## tetragonal BCuHg$_{2}$S$_{4}$ (No. 82)
r²SCAN results
isochoric specific heat at 298 K: 0.287 J/(g K)

## SrCoSbO5 (C2/c)
r²SCAN+U results
highest mode slope: 8.6 cm-1/GPa
highest mode Gruneisen parameter: 1.11
least Gruneisen parameter of modes from 50 cm-1: -3.8
bulk modulus: 105 GPa

## tetragonal Ba$_{3}$N$_{2}$OZn (No. 123), hole transport
HSE06+SOC results
Seebeck coefficient at 900 K (doping 1e+18 per cm³): 739 μV/K
Seebeck coefficient at 900 K (doping 1e+19 per cm³): 568 μV/K
Seebeck coefficient at 900 K (doping 1e+20 per cm³): 373 μV/K
Seebeck coefficient at 900 K (doping 1e+21 per cm³): 191 μV/K

## WC-type TeZr
r²SCAN results
vibrational free energy (50 K): 28 meV/atom
vibrational free energy (100 K): 24 meV/atom
vibrational free energy (200 K): 4 meV/atom
vibrational free energy (298 K): -26 meV/atom
vibrational free energy (600 K): -164 meV/atom
vibrational free energy (1000 K): -407 meV/atom

## trogtalite (CoSe$_{2}$)
r²SCAN results
mean linear thermal expansion (1000 K): 13.4 ppm/K
mean linear thermal expansion (1300 K): 13.3 ppm/K

## cubic MgO$_{4}$Sc$_{2}$ (No. 227)
r²SCAN results
remark: without LO-TO splitting
highest zone-center phonon: 629 cm-1

## orthorhombic Ca$_{2}$Sb$_{2}$Zn (No. 72), at 300 K
r²SCAN+rVV10 results
median free path (heat carriers): 42 nm
median speed (heat carriers): 2.1 km/s
median lifetime (heat carriers): 20 ps

## monoclinic As$_{2}$Te$_{5}$ (No. 12), hole transport
HSE06+SOC results
highest power factor over relaxation time (with a coefficient of at least 100 microvolt per K, 900 K): 21 ×10¹⁰ W/(m K² s)